First-principles data

When an O atom (bonded to 1 In, 1 Ga and 1 Zn; 3.31 Å from the defect) at interstitial H (charge -1; as H on metal; nearest metals Zn at 1.6 Å, Zn at 1.8 Å, Zn at 3.3 Å, Ga at 3.4 Å and Ga at 3.7 Å) in underdense amorphous InGaZnO4 of density 5.24 g/cm³ is calculated with HSE06 on r2SCAN geometries (remark: such values missed their lab check; a learned potential made the glass; usually not the lowest form at this charge), the C_Q(¹⁷O) is 4.96 MHz. We ran r2SCAN molecular dynamics on one impact of a neutral 5 eV H atom on amorphous SiO2 with 1.4 free OH groups per nm² (incident along the normal, aimed at a point 0.1 Å from the highest Si atom, on a line that passes 1.28 Å from O at the top and 1.96 Å from H 0.1 Å above the top, slab at 0 K) (remark: one trajectory, not a mean; a learned potential made the glass) and found that its final KE of the retained atoms (t = 79 fs) is 0.35 eV, its potential energy change at the end of the simulation (79 fs) is 0.23 eV and its E_diss (damping into the surrounding solid, end of the 79 fs run) is 0.01 eV.